Computed values

Within DFT (LDA), Zn substituting for Pt (next to 2 Pt, 4 Si, 4 Ti and 2 Zr) in ZrTiPt2Si2 [Pmc21] (1 in 8) (remark: doubtful: it includes the strain energy of another functional's geometry) is found to have a substitution energy of 2.00 eV.
A N-for-S substitution in UPS [P4/nmm] (1 in 8) was studied in DFT (LDA), where its substitution energy equals 1.01 eV.
A S-for-F substitution in BaRhF6 (barium hexafluoridorhodate(IV)) [R-3m] (1 in 18) was studied in SevenNet-l3i5 (machine-learned potential), where its substitution energy equals 3.10 eV.
Within DFT-r2SCAN, a Mg-for-Nb substitution in 2H-niobium(IV) selenide [P63/mmc] (1 in 8) (remark: doubtful: it includes the strain energy of another functional's geometry) is found to have a substitution energy of 1.73 eV.